formula	symmetry	theory	incompressibility [GPa]
Sn₅CaSr₂	Cmcm	DFT (r2SCAN)	37